Simulation summary

compound	system	method	remark	result
O_i point defect near the interface of a-La₂O₃ on a-SiO₂	2.0 Å into the amorphous SiO2 from interface 1, bonded to 1 La + 1 O + 1 Si at charge 0, bonded to 2 Si at charge -2	HISS	one site in one model; includes a wider rearrangement of the stack; the defect moves or rebonds away from this site; not converged with the cell's size; its depth differs with its charge; the same calculation in HSE06 missed its lab check	effective correlation energy U (negative for negative-U behavior), charge state -1 -2.05 eV
amorphous oxide of Ga and Zn in the atomic ratio 1:1	Ga atom (bonded to 4 O; 3.09 Å from the defect) at an O vacancy with one H 4.0 Å away (charge -1; as H on metal; the missing O was bonded to 2 Ga and 2 Zn; the metals nearest to the vacant site are Ga at 1.3 Å, Zn at 1.8 Å, Zn at 2.1 Å, Zn at 3.2 Å and Zn at 3.4 Å)	r2SCAN meta-GGA	not checked against measurements; a learned potential made the glass; metals trap two of the electrons; without the cell's charged background, about 0.2 eV higher per unit of positive charge; with the core hole its sign may differ	ΔE_B(Ga 1s, initial state) with respect to the pristine-film Ga average -0.22 eV; initial-state contribution to the Ga 1s binding energy shift, referenced to the same atom with no defect present -0.31 eV